DFT results

Compound; Space group; Method; Result
C14H11KO4; C2/c; r2SCAN+rVV10; "main component V_zz of the EFG tensor at K 1.15 ×10²¹ V/m²; K quadrupolar asymmetry parameter η_Q 0.41; magnitude of the K quadrupole coupling constant 1.67 MHz; maximum potassium nuclear quadrupole resonance (NQR) frequency 0.858 MHz"
C18H8N4Se2Te2; No. 2; r2SCAN+rVV10; "main component V_zz of the EFG tensor at Te 59.0 ×10²¹ V/m²; Te quadrupolar asymmetry parameter η_Q 0.96; main component V_zz of the EFG tensor at Se -38.8 ×10²¹ V/m²; Se quadrupolar asymmetry parameter η_Q 0.91"
C8H28Cu2N12O6S6; No. 2; r2SCAN+rVV10; "main component V_zz of the EFG tensor at Cu 1.63 ×10²¹ V/m²; Cu quadrupolar asymmetry parameter η_Q 0.68; magnitude of the Cu quadrupole coupling constant 8.65 MHz; maximum copper nuclear quadrupole resonance (NQR) frequency 4.65 MHz"
Nd6Pd13Zn4; Im-3m; DFT (r2SCAN); "main component V_zz of the EFG tensor at Zn 7.78 ×10²¹ V/m²; Zn quadrupolar asymmetry parameter η_Q 0.00; magnitude of the Zn quadrupole coupling constant 23.0 MHz; maximum zinc nuclear quadrupole resonance (NQR) frequency 6.89 MHz"
Al3Cu2IrSc3; No. 189; DFT (r2SCAN); "main component V_zz of the EFG tensor at Sc 1.77 ×10²¹ V/m²; Sc quadrupolar asymmetry parameter η_Q 0.02; magnitude of the Sc quadrupole coupling constant 9.43 MHz; maximum scandium nuclear quadrupole resonance (NQR) frequency 2.02 MHz; main component V_zz of the EFG tensor at Cu -0.99 ×10²¹ V/m²; Cu quadrupolar asymmetry parameter η_Q 0.00"
PtLuGe; No. 62; DFT (r2SCAN); "main component V_zz of the EFG tensor at Lu 1.58 ×10²¹ V/m²; Lu quadrupolar asymmetry parameter η_Q 0.29; magnitude of the Lu quadrupole coupling constant 134 MHz; maximum lutetium nuclear quadrupole resonance (NQR) frequency 28.4 MHz; main component V_zz of the EFG tensor at Ge 6.73 ×10²¹ V/m²; Ge quadrupolar asymmetry parameter η_Q 0.20"
Pt6Cu5Sn; Immm; DFT (r2SCAN); "main component V_zz of the EFG tensor at Sn -6.53 ×10²¹ V/m²; Sn quadrupolar asymmetry parameter η_Q 0.54"
RhCs4O5; No. 79; DFT (r2SCAN); "main component V_zz of the EFG tensor at Cs -13.0 ×10²¹ V/m²; Cs quadrupolar asymmetry parameter η_Q 0.90; magnitude of the Cs quadrupole coupling constant 1.07 MHz; maximum cesium nuclear quadrupole resonance (NQR) frequency 0.210 MHz; main component V_zz of the EFG tensor at Rh 21.5 ×10²¹ V/m²; Rh quadrupolar asymmetry parameter η_Q 0.00"